Calculated properties

Neutral V_Pb (3-fold site) in minium (Pb3O4) (28-atom cell, O-rich growth conditions) was studied in MACE-MPA-0 (machine-learned potential), where its formation energy equals 1.5 eV.

Within SevenNet-0+D3(BJ) (machine-learned potential), a neutral In vacancy (next to 1 In and 3 S) in In2SeS in P-6m2 (32-atom cell, from the pure elements) is found to have a formation energy of 2.6 eV.

Neutral V_Ac in AcH2 in Fm-3m (48-atom cell, H-rich growth conditions) was studied in DFT-PBEsol, where its formation energy equals 1.5 eV.

A neutral Se vacancy (site 3 of 3) in Ta2PdSe6 in C2/m (27-atom cell, from the pure elements) was studied in rev-vdW-DF2, where its formation energy equals 2.7 eV.